Calculated properties

| Formula | Case | Functional | Remark | Dopant solution energy per Dy atom, bixbyite Dy2O3 consumed and monoclinic HfO2 released [eV per Dy] | Doping-induced change in the vacuum level difference (dopant-side surface minus opposite surface) [eV] |
|---|---|---|---|---|---|
| unsupported 6-cation-layer Hf0.5Zr0.5O2 (101) slab cleaved from the tetragonal P42/nmc phase | Miller indices w.r.t. a = 3.6, b = 3.6, c = 5.2 Å, alternating Hf/Zr planes, clean, 1 V_O and 2 Dy_Hf per 45 Å², subsurface dopants (cation layer 2) | PBEsol on r²SCAN+rVV10 geometries | not checked against measurements | -0.731 | -1.01 |
| a free-standing (-111) film of 6 cation layers cut from monoclinic (P21/c) HfO2 | bare, doped with 2 Dy for Hf and 1 O vacancy per 44 Å² cell, dopants in the second cation layer | LDA on r²SCAN+rVV10 geometries | not checked against measurements; includes a move of the O vacancy to the surface | 0.124 | -0.38 |